Computed values

Within r2SCAN, CaPdGa (Pnma) is found to have a bulk modulus B_0 of 72 GPa. Within r2SCAN, CdZnSeS (R3m) is found to have a bulk modulus B_0 of 62 GPa. Within r2SCAN, perovskite SrHfS3 is found to have a bulk modulus B_0 of 79 GPa. Within r2SCAN, HoIrSi3 (I4mm) is found to have a bulk modulus B_0 of 141 GPa. Within r2SCAN, Ca2RhZn6 (R-3m) is found to have a bulk modulus B_0 of 75 GPa. Er4UC4 (C2/m) was studied in r2SCAN, where its bulk modulus B_0 equals 120 GPa. Mg2CoTa2O8 (C2/c) was studied in r2SCAN, where its bulk modulus B_0 equals 157 GPa. Within r2SCAN+rVV10, TlWSbO6 (Ima2) is found to have a bulk modulus B_0 of 110 GPa. Within r2SCAN, SmMnSi (P4/nmm) is found to have a bulk modulus B_0 of 81 GPa. olivine-type Ca2SiSe4 was studied in r2SCAN+rVV10, where its bulk modulus B_0 equals 40 GPa. Within r2SCAN, MgPt2Zn4 (P4_2/mnm) is found to have a bulk modulus B_0 of 108 GPa. Within r2SCAN, Nb2Pd3Se8 (Pbam) is found to have a bulk modulus B_0 of 25 GPa.